Q: What does DFT (r2SCAN) give for La3Co2Ga3 (010) (space group C2/m, monoclinic) (8.7 Å thick film)?
A: The computed band gap is 0.00 eV.